DFT results

r2SCAN+SOC run on cubic CsSnBr₃ (remark: The undoped crystal's own electrons and holes change the coefficient by 10 μV/K or more up to 10¹⁸ per cm³ at 600 K and up to 10¹⁸ at 900 K, and the second set's often at heavier doping and lower temperature too. Those values hang on the gap, and on giving electrons and holes the same relaxation time. r2SCAN usually makes a gap too narrow. HSE06 gives these bands a gap of 0.34 eV) finished: σ/τ at zero doping and T = 300 K = 0.024 ×10¹⁸ per Ω m s, σ/τ at zero doping and T = 600 K = 0.22 ×10¹⁸ per Ω m s, σ/τ at zero doping and T = 900 K = 0.66 ×10¹⁸ per Ω m s
r2SCAN+SOC run on Cu₂SiTe₂Se (Cmc2₁) (remark: The undoped crystal's own electrons and holes change the coefficient by 10 μV/K or more up to 10¹⁹ per cm³ at 600 K and up to 10²⁰ at 900 K, and the second set's often at heavier doping and lower temperature too. Those values, of which some even have their sign reversed, hang on the gap, and on giving electrons and holes the same relaxation time. r2SCAN usually makes a gap too narrow. HSE06 gives these bands a gap of 0.94 eV) finished: intrinsic σ/τ along c at room temperature = 0.00034 ×10¹⁸ per Ω m s, intrinsic σ/τ along c at 600 K = 0.11 ×10¹⁸ per Ω m s, intrinsic σ/τ along c at 900 K = 0.96 ×10¹⁸ per Ω m s
HSE06+SOC run on BiOSe (I4/mmm) finished: σ/τ at zero doping and T = 600 K = 0.0048 ×10¹⁸ per Ω m s, σ/τ at zero doping and T = 900 K = 0.14 ×10¹⁸ per Ω m s
r2SCAN+SOC run on 2H-MoSe₂ (remark: The undoped crystal's own electrons and holes change the coefficient by 10 μV/K or more up to 10¹⁸ per cm³ at 900 K, and the second set's often at heavier doping and lower temperature too. Those values hang on the gap, and on giving electrons and holes the same relaxation time. r2SCAN usually makes a gap too narrow. HSE06 gives these bands a gap of 1.46 eV) finished: ratio of a-axis electrical conductivity to relaxation time at 600 K without doping = 0.00033 ×10¹⁸ per Ω m s, ratio of a-axis electrical conductivity to relaxation time at 900 K without doping = 0.020 ×10¹⁸ per Ω m s, intrinsic σ/τ along c at 600 K = 0.00032 ×10¹⁸ per Ω m s, intrinsic σ/τ along c at 900 K = 0.018 ×10¹⁸ per Ω m s
HSE06+SOC run on SnSe₃ (P2₁/m) finished: electrical conductivity per relaxation time σ/τ of the undoped material in its most conductive direction at room temperature = 57 ×10¹⁸ per Ω m s, electrical conductivity per relaxation time σ/τ of the undoped material in its most conductive direction at 600 K = 62 ×10¹⁸ per Ω m s, electrical conductivity per relaxation time σ/τ of the undoped material in its most conductive direction at 900 K = 69 ×10¹⁸ per Ω m s, undoped electrical conductivity over relaxation time along the second principal axis at room temperature = 45 ×10¹⁸ per Ω m s, undoped electrical conductivity over relaxation time along the second principal axis at 600 K = 52 ×10¹⁸ per Ω m s, undoped electrical conductivity over relaxation time along the second principal axis at 900 K = 61 ×10¹⁸ per Ω m s
r2SCAN+SOC run on Sr₂MgAsP (Cmc2₁) finished: ratio of a-axis electrical conductivity to relaxation time at 900 K without doping = 0.0011 ×10¹⁸ per Ω m s, undoped electrical conductivity over relaxation time along the b axis at 900 K = 0.00020 ×10¹⁸ per Ω m s, intrinsic σ/τ along c at 900 K = 0.00031 ×10¹⁸ per Ω m s
HSE06+SOC run on Pt₅InP (P4/mmm) finished: ratio of a-axis electrical conductivity to relaxation time at room temperature without doping = 190 ×10¹⁸ per Ω m s, ratio of a-axis electrical conductivity to relaxation time at 600 K without doping = 190 ×10¹⁸ per Ω m s, ratio of a-axis electrical conductivity to relaxation time at 900 K without doping = 200 ×10¹⁸ per Ω m s, intrinsic σ/τ along c at room temperature = 310 ×10¹⁸ per Ω m s, intrinsic σ/τ along c at 600 K = 310 ×10¹⁸ per Ω m s, intrinsic σ/τ along c at 900 K = 320 ×10¹⁸ per Ω m s
HSE06+SOC run on Bi3InSe6 (R3m) finished: σ/τ at zero doping and T = 300 K = 0.0027 ×10¹⁸ per Ω m s, σ/τ at zero doping and T = 600 K = 0.12 ×10¹⁸ per Ω m s, σ/τ at zero doping and T = 900 K = 0.54 ×10¹⁸ per Ω m s